Calculated properties

formation of cyclo[C(CH2CH3)(Si)CHCHCHCH]* and H* from cyclo[C(CH2CH3)(SiH)CHCHCHCH]* on the CoSi2(110) facet with Co/Si termination | r2SCAN+rVV10//rev-vdW-DF2 (remark: not checked against measurements) | reaction energy (each species adsorbed separately): -0.23 eV
Ga dangling bond (back-bonds to two As and one O) near Al2O3 on In0.5Ga0.5As(001) with a cation-terminated surface, 0.5 Å into the In0.5Ga0.5As from interface 2, the lower cation-terminated (001) face of In0.5Ga0.5As against Al2O3, total charge 0, reaction: among the atoms of Ga-H + H′2, a step that breaks In-H and H-H and forms Ga-H, In-O and H-H | r2SCAN (remark: one path at one site in one model; a more direct path may be much lower; not checked against measurements) | energy of the transition state relative to the neutral passivated site alone and H2 in the gas: 0.90 eV